{"formula": "tetragonal Zn4TeSe2S", "sg": "No. 111", "xc": "PW91", "remark": "doubtful: it includes the strain energy of another functional's geometry", "mixing energy relative to Zn4Se3S and Zn4Te3S in the P-43m structure [meV per atom]": 13.31}